Computed values

Calculations on AgAlO2 [Pna21] (+3% uniaxial strain along [001]) with vdW-DF-C09 yield a theoretical lowest direct bandgap of 0.979 eV.

With PBEsol on HSE06 bands + spin-orbit coupling, we obtain for TiAuIn [F-43m] (remark: doubtful) an isotropically averaged hole mobility (T = 300 K) of 51.51 cm² V⁻¹ s⁻¹.